We ran r2SCAN meta-GGA on a (02-27) slab of rhombohedral MgTi4Mn2 (space group R-3m) and found that its surface energy is 1.7 J/m2.
We ran r2SCAN meta-GGA on orthorhombic TaMoO (space group Cmc21) and found that its volume is 14 Å³/atom.